reaction intermediate for cleavage of the In–O bond in InF2(H2O)-OIn(OH)2(H2O) (In2O3 cluster model) by H3PO4 in aqueous solution, 3 further explicit waters, etchant at 1 mol/L, a path on which the metal first binds the new group; at this point: with the bond whole and a new group other than water on the metal; B3LYP-D4/C-PCM; length of the In–O bond to the leaving group 2.158 angstrom
zinc-blende BP in F-43m, interstitial Au, in the growth that favours it most, with chemical potentials relative to the elements of 0 eV for Au; r2SCAN with HSE06 band edges (remark: a lower state may be missing; an unsure finite-size correction; not checked against measurements); defect formation energy of the +2 charge state for EF at the valence band edge 8.25 eV
adsorbate-free Ru (0001) facet, C atom (bonded to 3 H and C) of intact adsorbed Pt(MeCp)Me3, coverage 0.99 × 10¹⁴ cm⁻²; r2SCAN on r2SCAN+rVV10 geometries (remark: partly dissociated, with a bond stretched by over 18%; at best metastable, as a reacted form is lower); Bader atomic charge q(C) in the electronic ground state -0.03 e
β-Si3N4(0001) with surface densities of 6.0 nm⁻² for NH2 and 6.0 nm⁻² for NH, band of the Si-N stretch of NH2 bonded to Hf and Si (4 modes per cell) at the reacting site before the step N-HfCl(NH2)2* + NH3 → N-Hf(NH2)3* + HCl (earlier: HfCl4 binds at N-H and loses Cl as HCl, then NH3 replaces the grafted group's Cl with NH2, releasing HCl (twice)), A_cell = 1.5 nm²; r2SCAN+rVV10; avg. bond length (stretching bonds) 1.759 angstrom; longitudinal Cartesian force constant between the bonded atoms 16.4 eV/Å²
AlAs in F-43m, recoiling Al atom, bonded to 4 As, 144-atom cell at 0 K, kicked along [0.34 0.92 -1], 49° from pointing at a bonded neighbour, on a line that passes 1.0 Å from the Al atom 3.9 Å ahead, one trajectory after a recoil of 9.95 eV; r2SCAN (remark: not checked against measurements); max. PE over trajectory frames (perfect lattice taken as zero) 8.59 eV
reaction Cu(hfac)(vtms)(g) + Al(CH3)3(g) → Cu(s) + Al(hfac)(CH3)2(g) + vtms(g) + CH3(g), hfac: hexafluoroacetylacetonate, vtms: vinyltrimethylsilane, SiC5H12; r2SCAN+rVV10//rev-vdW-DF2 (remark: this method missed its lab check, putting depositions too far uphill); E_elec(products) − E_elec(reactants) -0.43 eV; reaction Gibbs energy at 200 °C with all gaseous species at partial pressures of 1 bar -1.22 eV; reaction Gibbs energy at 300 °C with all gaseous species at partial pressures of 1 bar -1.36 eV; reaction Gibbs energy at 400 °C with all gaseous species at partial pressures of 1 bar -1.51 eV
rutile titanium dioxide, defect pair of an O-site vacancy and a Ga-for-Ti substitution, charge +2, spin 1/2, about C1 symmetry, nucleus: O with 2 Ti at 1.90 to 2.01 Å and 1 Ga at 1.95 Å, 2.68 Å from the atom with the most spin; r2SCAN on HSE06 geometries (remark: in a test radical the isotropic part was over 25% off the all-electron value); ¹⁷O Fermi contact term -4.09 MHz; axial component of the ¹⁷O hyperfine tensor, (A∥ − A_iso)/2 -4.58 MHz
hydroxylated (-111) face of monoclinic-phase ZrO2 with bridge-bonded OH at an areal density of 4.5 nm⁻², band of the Hf-O stretch of OH bonded to Hf and Zr (mixed with the bend of OH bonded to Hf and Zr; Hf-O stretch of O bonded to Hf and two Zr; one mode per cell) at the reacting site after the step O-H* + HfCl4 → O-HfCl3* + HCl, A_cell = 1.3 nm²; rev-vdW-DF2 (remark: such values missed their lab check in r2SCAN+rVV10; the product may have lower forms; less sure, as it couples to atoms that were held); harm. freq. 582 cm⁻¹